DFT results

We ran DFT-HSE06 on neutral V<sub>Sn</sub> in CaLa<sub>2</sub>CSn in P4/mmm, #123 (30-atom simulation cell) and found that its N(E) within ~0.4 eV of E<sub>F</sub> is 0.267 states/eV per atom. We ran DFT-r2SCAN on neutral V<sub>As</sub> in rock salt InAs (32-atom simulation cell) and found that its N(E) within ~0.4 eV of E<sub>F</sub> is 0.417 states/eV per atom. We ran DFT-r2SCAN on neutral Zr<sub>Si</sub> (next to 6 Sc and 3 Zr) in ScZrSi in P-62m, #189 (27-atom simulation cell) and found that its N(E) within ~0.4 eV of E<sub>F</sub> is 0.882 states/eV per atom. We ran DFT-r2SCAN on neutral V<sub>Ir</sub> in IrPdZnSn in I-4m2, #119 (32-atom simulation cell) and found that its N(E) within ~0.4 eV of E<sub>F</sub> is 0.364 states/eV per atom. When neutral Y<sub>i</sub> in Y<sub>8</sub>CN<sub>3</sub> in R-3m, #166 (48-atom simulation cell) is calculated with DFT-HSE06, the N(E) within ~0.4 eV of E<sub>F</sub> is 0.484 states/eV per atom. When Ag<sub>Cu</sub> in Ir<sub>4</sub>Cu in I4/m, #87 (substitution level 1/8) is calculated with vdW-DF-cx, the N(E) within ~0.4 eV of E<sub>F</sub> is 0.947 states/eV per atom. We ran r²SCAN+D3(BJ) on In<sub>Mo</sub> in ZrMo<sub>2</sub>VS<sub>8</sub> in Imm2, #44 (substitution level 1/4) and found that its N(E) within ~0.4 eV of E<sub>F</sub> is 0.433 states/eV per atom, its spin polarization P close to the Fermi level is 28.77 %, its total magnetic moment per cell is 2.039 μ_B and its largest single-site spin moment (m<sub>max</sub>) is 1.073 μ_B. When a neutral Se-on-Pt antisite (site 1 of 3) in Pt5Se8Te2 in P-3m1 (45-atom cell) is calculated with GFN1-xTB (tight binding), the N(E) within ~0.4 eV of E<sub>F</sub> is 0.327 states/eV per atom. When As<sub>S</sub> (site 3 of 5) in Hf<sub>3</sub>S<sub>5</sub>Te in P3m1, #156 (substitution level 1/20) is calculated with r²SCAN+D3(BJ), the N(E) within ~0.4 eV of E<sub>F</sub> is 0.175 states/eV per atom. When BaNiSn in P2<sub>1</sub>3, #198 is calculated with DFT-PBEsol, the N(E) within ~0.4 eV of E<sub>F</sub> is 0.436 states/eV per atom, the Voigt–Reuss–Hill shear modulus is 18.89 GPa, the Young's modulus (Voigt–Reuss–Hill average) is 50.54 GPa, the elastic stiffness coefficient c<sub>11</sub> is 76.62 GPa, the elastic stiffness coefficient c<sub>12</sub> is 39.71 GPa and the elastic stiffness coefficient c<sub>44</sub> is 19.18 GPa. We ran DFT (LDA) on Ge substituting for Ga in Zr5Ga2C3 in C2/m (1 in 6) and found that its N(E) within ~0.4 eV of E<sub>F</sub> is 0.318 states/eV per atom. We ran DFT-HSE06 on vanadium on the Ti site (site 1 of 2) in Ti<sub>3</sub>Sn in I4/mmm, #139 (substitution level 1/27) (remark: doubtful: the cells may be in different spin or electronic states, so their differences needn't come from the stated change) and found that its N(E) within ~0.4 eV of E<sub>F</sub> is 0.517 states/eV per atom. We ran r²SCAN+SOC on Ta substituting for Sc (next to 1 Pd, 4 Rh and 3 Zn) in Sc4Rh2PdZn in R-3m (1 in 16) and found that its N(E) within ~0.4 eV of E<sub>F</sub> is 0.592 states/eV per atom. When gamma TiAl is calculated with DFT-PBEsol, the N(E) within ~0.4 eV of E<sub>F</sub> is 0.902 states/eV per atom. When neutral Bi<sub>Pd</sub> (site 3 of 5) in Pd<sub>12</sub>Zn<sub>3</sub>Bi in P4/mmm, #123 (32-atom simulation cell) is calculated with DFT-r2SCAN, the N(E) within ~0.4 eV of E<sub>F</sub> is 0.594 states/eV per atom. We ran DFT-r2SCAN on neutral V<sub>Sc</sub> in Sc<sub>2</sub>PdGa<sub>3</sub> in P6<sub>3</sub>/mmc, #194 (36-atom simulation cell) and found that its N(E) within ~0.4 eV of E<sub>F</sub> is 0.659 states/eV per atom. When neutral V<sub>Zr</sub> in Hf<sub>2</sub>Zr<sub>2</sub>NbS<sub>10</sub> in P-3m1, #164 (45-atom simulation cell) is calculated with rVV10 (remark: doubtful: the cells may differ in a second way, such as a distortion that only some of them made, so their differences needn't come from the stated change), the N(E) within ~0.4 eV of E<sub>F</sub> is 0.173 states/eV per atom. When TaNbCo<sub>3</sub>Cu in Amm2, #38 is calculated with DFT-r2SCAN, the N(E) within ~0.4 eV of E<sub>F</sub> is 1.273 states/eV per atom. When a neutral In interstitial in BaMg4In8 in C2/m (26-atom cell) is calculated with DFT-r2SCAN (remark: doubtful), the N(E) within ~0.4 eV of E<sub>F</sub> is 0.371 states/eV per atom. When B<sub>S</sub> in rock salt ScS (with 12.5% boron) is calculated with DFT (LDA), the N(E) within ~0.4 eV of E<sub>F</sub> is 0.358 states/eV per atom. When Ag5Cu3 in P4mm is calculated with r²SCAN+rVV10, the N(E) within ~0.4 eV of E<sub>F</sub> is 0.274 states/eV per atom. When neutral Vac<sub>Nb</sub> in VTa<sub>4</sub>NbC<sub>6</sub> in P3m1, #156 (48-atom simulation cell) is calculated with MS0, the N(E) within ~0.4 eV of E<sub>F</sub> is 0.309 states/eV per atom. When a neutral In-on-Mg antisite (site 3 of 5) in Mg14InBi in P4/mmm (32-atom cell) is calculated with DFT-r2SCAN, the N(E) within ~0.4 eV of E<sub>F</sub> is 0.390 states/eV per atom. We ran DFT-r2SCAN on neutral Pd<sub>In</sub> in CrPd<sub>6</sub>In in P4/mmm, #123 (32-atom simulation cell) and found that its N(E) within ~0.4 eV of E<sub>F</sub> is 1.002 states/eV per atom, its total magnetic moment per cell is 0.003 μ_B and its largest single-site spin moment (m<sub>max</sub>) is 3.521 μ_B. When neutral Mg<sub>Pd</sub> (site 2 of 5) in MgTiPd<sub>14</sub> in P4/mmm, #123 (32-atom simulation cell) is calculated with DFT (LDA) (remark: doubtful: the average over energy may be far from the value at the Fermi level itself, and can even change the other way), the N(E) within ~0.4 eV of E<sub>F</sub> is 1.007 states/eV per atom. When Pd<sub>4</sub>AlGaS<sub>6</sub> in P1, #1 is calculated with WC, the N(E) within ~0.4 eV of E<sub>F</sub> is 0.324 states/eV per atom. When neutral V<sub>La</sub> in La<sub>2</sub>Au<sub>3</sub>Zn<sub>6</sub> in P31m, #157 (33-atom simulation cell) is calculated with HISS, the N(E) within ~0.4 eV of E<sub>F</sub> is 0.447 states/eV per atom. We ran DFT-PBEsol on neutral Si<sub>Mo</sub> in VW<sub>2</sub>MoSi<sub>8</sub> in P4/mmm, #123 (48-atom simulation cell) and found that its N(E) within ~0.4 eV of E<sub>F</sub> is 0.270 states/eV per atom. We ran r²SCAN+rVV10 on MnFe<sub>14</sub>Ga in Cmmm, #65 and found that its N(E) within ~0.4 eV of E<sub>F</sub> is 0.719 states/eV per atom, its spin polarization P close to the Fermi level is -51.50 % and its largest single-site spin moment (m<sub>max</sub>) is 3.222 μ_B. We ran r²SCAN-L on Ni<sub>Pd</sub> (site 2 of 2) in YPd<sub>4</sub>P<sub>2</sub> in C2/m, #12 (substitution level 1/16) and found that its N(E) within ~0.4 eV of E<sub>F</sub> is 0.405 states/eV per atom. We ran r²SCAN+D3(BJ) on Ti<sub>4</sub>SiN<sub>2</sub> in Cmcm, #63 and found that its N(E) within ~0.4 eV of E<sub>F</sub> is 0.484 states/eV per atom. We ran DFT-r2SCAN on neutral V<sub>As</sub> (site 2 of 4) in Ga<sub>6</sub>NAs<sub>4</sub>Sb in Cm, #8 (36-atom simulation cell) and found that its N(E) within ~0.4 eV of E<sub>F</sub> is 0.111 states/eV per atom.